First-principles data

[DFT-r2SCAN] two H at a single O vacancy site in amorphous In Ga oxide with In and Ga in the atomic ratio 1:1, averaged across sites (remark: a learned potential made the glass; not checked against measurements; the RPA puts such levels lower in energy): (+2/0) charge transition level below the CBM = -0.63 eV, CTL (+2/0) depth from the CBM, including any downhill hop at each charge = -0.60 eV
[DFT-HSE06] self-trapped holes (a peroxide at charge +2) in amorphous In-Ga oxide (In:Ga = 3:1), on atoms within a few Å of an O site at the top of the valence band, originally bonded to Ga at 2.03 Å, In at 2.08 Å, In at 2.08 Å (remark: a learned potential made the glass; not checked against measurements, and a related check on crystals missed; a single hole may be bound too weakly; one site in one model): (+2/+1) charge transition level below the CBM = 0.82 eV, (+1/0) charge transition level below the CBM = 1.53 eV, (+2/+1) charge transition level above the VBM = 1.43 eV, (+1/0) charge transition level above the VBM = 0.73 eV